{"compound": "monoclinic zinc tungstate", "space_group": "C2/c", "method": "r²SCAN+rVV10", "elastic constant (C44) [GPa]": 31.7, "elastic constant (C55) [GPa]": 68.3, "elastic constant (C66) [GPa]": 30.2, "elastic constant (C15) [GPa]": -6.6, "elastic constant (C25) [GPa]": 5.2, "elastic constant (C35) [GPa]": -13.2}
{"compound": "monoclinic SrLa2TeO7", "space_group": "P21/c", "method": "DFT (r2SCAN)", "elastic constant (C11) [GPa]": 152, "elastic constant (C12) [GPa]": 71.3, "elastic constant (C13) [GPa]": 73.8, "elastic constant (C22) [GPa]": 170, "elastic constant (C23) [GPa]": 61.2, "elastic constant (C33) [GPa]": 176}
{"compound": "monoclinic Ba6S5F", "space_group": "C2/m", "method": "r²SCAN+rVV10", "elastic constant (C11) [GPa]": 74.8, "elastic constant (C12) [GPa]": 24.2, "elastic constant (C13) [GPa]": 32.4, "elastic constant (C22) [GPa]": 74.4, "elastic constant (C23) [GPa]": 32.5, "elastic constant (C33) [GPa]": 67.0}
{"compound": "orthorhombic Ca5Ga2N4", "space_group": "Cmce", "method": "DFT (r2SCAN)", "elastic constant (C44) [GPa]": 54.4, "elastic constant (C55) [GPa]": 52.0, "elastic constant (C66) [GPa]": 45.8}